{"compound": "low-density amorphous InGaZnO₄ (5.53 g/cm³)", "system": "In atom (bonded to 4 O at 2.01 to 2.12 Å), quenched sample no. 5, free of defects", "method": "r2SCAN", "remark": "such values missed their lab check, which had only other elements; a learned potential made the glass", "C_Q(¹¹⁵In) [MHz]": -276, "quadrupolar asymmetry": 0.63}
{"compound": "amorphous indium-zinc oxide (1:1 In:Zn)", "system": "In atom (bonded to 6 O at 2.12 to 2.28 Å), quenched sample no. 4, free of defects", "method": "r2SCAN", "remark": "such values missed their lab check, which had only other elements; a learned potential made the glass", "C_Q(¹¹⁵In) [MHz]": 149, "quadrupolar asymmetry": 0.56}
{"compound": "glassy In₂O₃", "system": "In atom (bonded to 5 O; 3.10 Å from the defect) at interstitial H (charge +1; as a hydroxyl; nearest metals In at 2.6 Å, In at 2.6 Å, In at 2.6 Å, In at 3.1 Å and In at 3.5 Å)", "method": "LAK on r2SCAN geometries", "remark": "such values missed their lab check, which had only other elements; a learned potential made the glass", "C_Q(¹¹⁵In) [MHz]": 218}
{"compound": "amorphous indium-zinc oxide (2:1 In:Zn)", "system": "In atom (bonded to 5 O; 3.70 Å from the defect) at interstitial H (charge -1; as a hydroxyl; nearest metals Zn at 2.6 Å, In at 2.7 Å, In at 2.8 Å, Zn at 2.9 Å and In at 3.1 Å)", "method": "HSE06 on r2SCAN geometries", "remark": "such values missed their lab check, which had only other elements; a learned potential made the glass; it may ionize in a larger cell; metals trap two of the electrons, and in HSE06 such forms are almost never as stable as charge +1", "C_Q(¹¹⁵In) [MHz]": 248}